DFT results

Compound  Case  Theory  Remark  Result
otherwise H-covered Si(111)  reaction SiH3CH3(g) → SiH2CH3* + H* (dissociative adsorption) at two neighbouring top atoms (bare Si and bare Si), 1.15 nm² cell  rev-vdW-DF2//r2SCAN+rVV10  not checked against measurements  reactant adsorption energy (negative if bound) -0.51 eV; E(product) − E(separated reactants) -2.54 eV
α-cristobalite SiO2(101) at a single-silanol coverage of 4.9 groups/nm²  etch step (*CH2)(*O)2SiF + HF(g) → (*CH2)(*O)SiF2 + *OH (HF breaking the Si-O back bond; CH2 in place of one of the site's O neighbours), A_cell = 1.63 nm²  rev-vdW-DF2//r2SCAN+rVV10  not checked against measurements  E_ads of the reactant (negative if bound) -0.66 eV; energy change on forming the product from the separated reactants 0.19 eV; energy of reaction from isolated reactants to product at the most favorable site sampled -0.33 eV
F-terminated Si0.5Ge0.5(100)-(2×1) surface with one F per dimer atom  etch step (*Ge)2SiF2 + F2(g) → (*Ge)SiF3 + *GeF (F2 breaking the Si-Ge back bond; once the site has reacted with 1 F2), starting geometry around one Si atom: Si-F bonds of 1.58 and 1.59 Å, Si-Ge bonds of 2.37 and 2.37 Å, in a cell of 1.22 nm²  rev-vdW-DF2//r2SCAN+rVV10  not checked against measurements; one random arrangement of the alloy  reactant adsorption energy before reaction (negative means binding) -0.10 eV; energy of the product relative to the separated reactants -6.62 eV; energy of reaction at the most stable site found, referenced to the separated reactants -6.79 eV
β-Si3N4(0001) with 6.0 OH and 6.0 NH per nm²  etch step (*N)SiF3 + HF(g) → *NH + SiF4(g) (HF breaking the last Si-N back bond; once the site has reacted with 2 HF), 1.50 nm² cell  r2SCAN+rVV10  not checked against measurements; the reference surface relaxed to a lower form; the surface is metastable, as it has a lower form  E_ads of the reactant (negative if bound) -0.68 eV; ΔE (separated reactants → separated products) -0.74 eV; adsorbed product complex energy with respect to the isolated reactants -1.04 eV; E_des of the gaseous product 0.31 eV
H-covered 4H-SiC(000-1)  reaction H(g) + H* → H2(g) (abstraction by a radical) at a surface C atom, 0.98 nm² cell  rev-vdW-DF2//r2SCAN+rVV10  not checked against measurements  reactant adsorption energy (negative if bound) -0.10 eV; ΔE_rxn from the separated reactants to the separated products -0.34 eV; product-complex energy relative to the separated reactants (products adsorbed, not yet desorbed) -0.42 eV; ΔE_des of the gaseous product 0.08 eV